Calculations on CsLuTeSe (R3m, No. 160) with r2SCAN meta-GGA yield a heat of formation of -1.75 eV per atom.
Calculations on LaPdSn (P6₃/mmc, No. 194) with DFT (PBEsol) yield a heat of formation of -0.88 eV per atom.
Calculations on RaMgPH (P3m1, No. 156) (-0.5% biaxial strain in the (0001) plane) with PET-MAD-S 1.6+D3(BJ) (machine-learned potential) (remark: without LO-TO splitting) yield a maximum zone-center phonon frequency (no LO-TO splitting) of 1065 cm⁻¹.
With r²SCAN+D4, we obtain for CdSiF₆ (Fm3̄m, No. 225) an electron band mass of 0.57 m_0.
Calculations on CaTl₂SiSe₄ (I4̄2m, No. 121) with r2SCAN meta-GGA yield a harmonic mean of the directional hole effective masses of 0.638 m_0.
Calculations on ordered Cd₀.₂Hg₀.₄Zn₀.₄Te (I4̄m2, No. 119) with DFT-LDA yield a calculated bandgap energy of 0.00 eV.
With DFT (PBEsol), we obtain for TaNb2CN2 (Cm) a DOS within ~0.2 eV of E_F of 0.448 states/eV per atom, a modulus of rigidity (Hill average) of 205.6 GPa, an E_VRH of 510.0 GPa, a free-carrier plasma energy averaged over all directions of 3.819 eV, a product of resistivity and electron mean free path, averaged over directions of 13.14 10⁻¹⁶ Ω m² and a Hill-averaged Poisson ratio of 0.240.
With HSE06 hybrid DFT, we obtain for Ca3AlO (Pm-3m) a V/N of 22.6 Å³/atom.
Calculations on NaRhSe₂ (R3m, No. 160) (on the lattice of AgRhSe2) with HSE06 hybrid DFT yield a calculated smallest direct gap of 2.001 eV.
With PET-OMat-S (machine-learned potential), we obtain for MgZrIrIn (F4̄3m, No. 216) (remark: without LO-TO splitting) a maximum zone-center phonon frequency (no LO-TO splitting) of 280 cm⁻¹.
With SCAN, we obtain for ScCu₂Si₂ (I4/mmm, No. 139) a heat of formation of -0.54 eV per atom.
Calculations on Li₂PdO₂ (Immm, No. 71) with DFT (PBEsol) yield a lowest optical-branch frequency at the BZ center (negative for an imaginary mode) of 216.8 cm⁻¹, a directionally averaged lattice thermal conductivity κ_L at 300 K of 19.14 W/m-K and a mean phonon thermal conductivity κ_ph at 300 K, excluding phonon-isotope scattering of 19.84 W/m-K.
Calculations on Si₅C (P3m1, No. 156) (at 4 GPa) with r2SCAN meta-GGA yield a lattice parameter along the a axis of 3.546 Å, a lattice parameter c of 8.912 Å, a volumetric mass density of 2.608 g/cc, a mean NN distance of 2.109 Å, a minimum first-shell distance around C of 1.901 Å and a distance from carbon to the furthest atom in its first coordination sphere of 2.118 Å.
With PET-OMAD-S (machine-learned potential), we obtain for ordered Cd₀.₆₂₅Hg₀.₁₂₅Zn₀.₂₅Se (P3m1, No. 156) a lowest optical-branch frequency at the BZ center (negative for an imaginary mode) of 16.17 cm⁻¹, a directionally averaged lattice thermal conductivity κ_L at 300 K of 1.515 W/m-K, a lattice thermal conductivity perpendicular to the c axis at 300 K of 1.768 W/m-K, a phonon thermal conductivity along the c-axis at 300 K of 1.009 W/m-K and a mean phonon thermal conductivity κ_ph at 300 K, excluding phonon-isotope scattering of 1.537 W/m-K.
With DFT (PBEsol), we obtain for Y₂CuAl (Fm3̄m, No. 225) a V/N of 21.9 Å³/atom.
Calculations on AgCuCo2O4 (P-6m2) with optB86b-vdW yield a harmonic mean of the directional hole effective masses of 4.002 m_0.
Calculations on chalcopyrite zinc tin nitride (at 7.5 GPa) with r2SCAN meta-GGA yield a lowest optical-branch frequency at the BZ center (negative for an imaginary mode) of 139.5 cm⁻¹.
With r²SCAN+SOC, we obtain for Ba₂Cd₂Au₄LiZn (C222, No. 21) a heat of formation of -0.57 eV per atom.
With PET-OMat-S (machine-learned potential), we obtain for TiIrAg₂ (P4/mmm, No. 123) a V/N of 16.2 Å³/atom.
Calculations on YAgZn (P6̄m2, No. 187) with optB86b-vdW yield a DOS within ~0.4 eV of E_F of 0.748 states/eV per atom.
With DFT (PBEsol), we obtain for Fe₂Pt (Cmmm, No. 65) a volumetric mass density of 13.30 g/cc, a mean NN distance of 2.599 Å, a lattice parameter along the a axis of 3.671 Å, a unit-cell parameter b of 11.26 Å, a lattice parameter c of 3.705 Å and a ⟨d⟩ from the Pt site to its 8 NNs of 2.603 Å.
Calculations on NaGaAs (C2/m) with HSE06 hybrid DFT yield a V/N of 23.4 Å³/atom.
Calculations on ZnSc2GeN4 (Pm) with DFT (PBEsol) yield a θ_D from the mean sound velocity of 469.7 K.
Calculations on InSn (P4/mmm) (at 4 GPa) with r2SCAN meta-GGA yield a DOS within ~0.2 eV of E_F of 0.462 states/eV per atom and a ⟨v_F⟩ of 12.68 10⁵ m/s.
Calculations on Ba3Hf2ZrO9 (Cmmm) with HISS+SOC yield a calculated smallest direct gap of 5.899 eV.
Calculations on Cs₂ZnF₅ (P4/mmm, No. 123) (-1% biaxial strain in the (001) plane) with r2SCAN meta-GGA (remark: without LO-TO splitting) yield a maximum zone-center phonon frequency (no LO-TO splitting) of 477 cm⁻¹.
With r²SCAN+rVV10, we obtain for Sr₂FeO₂Cl₂ (I4/mmm, No. 139) a magnetization M of 0.53 μB per atom.
With rVV10, we obtain for ordered Hf₀.₅Zr₀.₂₅Ti₀.₂₅SSe (C2/m, No. 12) a V/N of 23.6 Å³/atom.
With MVS, we obtain for MgTlSb (P4/nmm) a harmonic mean of the directional hole effective masses of 0.251 m_0.
With r²SCAN+SOC, we obtain for Ta₆CN₂ (P3̄1m, No. 162) a heat of formation of -0.92 eV per atom.
With PET-OMAD-S+D3(BJ) (machine-learned potential), we obtain for ordered In₀.₂₅Ga₀.₂₅Al₀.₅Sb (P4̄m2, No. 115) (remark: without LO-TO splitting) a maximum zone-center phonon frequency (no LO-TO splitting) of 333 cm⁻¹.
Calculations on PbGeAs₂ (I4̄2d, No. 122) (on the lattice of CdGeAs2) with SevenNet-0 (machine-learned potential) yield a lowest optical-branch frequency at the BZ center (negative for an imaginary mode) of -46.38 cm⁻¹.